First-principles data

Task: estimate the DFT (PBE) result for monoclinic NiP2 (space group C2/c).
Answer: magnetic moment 0.0 μB/atom

Task: estimate the r2SCAN+rVV10 result for TiTeI (space group C2/m) (remark: the magnetic order is undecided).
Answer: magnetic moment 0.3 μB/atom

Q: What does DFT (PBE) give for Ta2W2O11 (space group R-3m)?
A: The magnetic moment is 0.0 μB/atom.

Q: What does r2SCAN+rVV10 give for emplectite (BiCuS2)?
A: The magnetic moment is 0.0 μB/atom.